{"formula": "CsRbSr2As2", "sg": "P4mm", "xc": "PET-MAD-S 1.6 (machine-learned potential)", "enthalpy of formation [eV atom⁻¹]": -1.0}